{"compound": "CuAu-ordered GaAlN2", "space_group": "P-4m2", "method": "PET-OMat-S+D3(BJ) (machine-learned potential)", "mean atomic volume [Å3/atom]": 11.0}
{"compound": "Ti2CTe2", "space_group": "I4/mmm, tetragonal", "method": "DFT-PBE", "near-Fermi-level density of states (DOS, window half-width ≈ 0.2 eV) [states/eV per atom]": 0.761}